| Compound | Symmetry | Functional | Remark | Result |
|---|---|---|---|---|
| ThCdRb2O4 | P2/m | r2SCAN | - | ΔE_f -2.33 eV/atom |
| AmAl2CeO6 | Imm2 | r2SCAN+U | One compound that might be among its lowest competing phases, Ce5Am11O24 (structure by analogy, space group P1, with 40 atoms in its primitive cell), went uncalculated, so the energy above the hull may be too low | convex hull distance ΔE_hull 7 meV atom⁻¹ |
| Cr2Co5Ir | Amm2 | r2SCAN | - | ρλ product along the least favorable axis 15.3 ×10⁻¹⁶ Ω m²; spin polarization P of the electric current -8 % |
| platinum monogermanide (PtGe) | C2/m | r2SCAN | - | density of states at the Fermi energy 0.31 per eV per atom |